First-principles data

When a Zr atom (in C2H6NZr; bonded to N, and to 4 O of the surface) of the adsorbed product of the step O-H* + (O)2Zr(NMe2)2* → (O)3Zr(NMe2)* + HNMe2 (earlier: Zr(NMe2)4 binds at O-H and loses NMe2 as HNMe2, then the grafted group loses NMe2 as HNMe2 to another O-H) on hydroxylated m-ZrO2(-111) at a bridging OH coverage of 4.5 nm⁻² (θ = 0.75 nm⁻²) is calculated with HSE06 ΔSCF on r2SCAN+rVV10 geometries (remark: not checked against measurements; the product may have lower forms; less sure for a transition metal in a compound), the Zr 3d5/2 BE shift from Zr bonded to 4 N in gaseous Zr(NMe2)4 is -0.25 eV.